Compound	Space group	Functional	Result
La6RhZn	I4/mmm	r2SCAN	nearest-neighbour La–Rh distance 3.17 Å; nearest-neighbour La–Zn distance 3.17 Å; NN La–La separation 3.53 Å
Ce3PuO8	Cmmm	r²SCAN+U	nearest-neighbour Pu–O distance 2.34 Å; nearest-neighbour Ce–O distance 2.35 Å
cubic Sc4RhAl	F-43m	r2SCAN	nearest-neighbour Sc–Rh distance 2.62 Å; NN Al–Al separation 2.86 Å; nearest-neighbour Sc–Al distance 3.03 Å
tetragonal InGeNbO6	P4_2nm	r2SCAN	nearest-neighbour Ge–O distance 1.90 Å; nearest-neighbour Nb–O distance 1.95 Å; nearest-neighbour In–O distance 2.13 Å
monoclinic Y3Se2S2	C2/m	r²SCAN+rVV10	nearest-neighbour Y–S distance 2.76 Å; nearest-neighbour Y–Se distance 2.81 Å
monoclinic C8H6O5Zn	C2/c	r²SCAN+rVV10	nearest-neighbour H–O distance 0.99 Å; nearest-neighbour H–C distance 1.08 Å; nearest-neighbour C–O distance 1.27 Å; NN C–C separation 1.38 Å; nearest-neighbour Zn–O distance 1.95 Å
tetragonal DyCo2Si2	I4/mmm	r2SCAN	nearest-neighbour Co–Si distance 2.25 Å; nearest-neighbour Dy–Si distance 2.99 Å
FeGaGe	Fddd	r2SCAN	nearest-neighbour Fe–Ge distance 2.45 Å; nearest-neighbour Fe–Ga distance 2.56 Å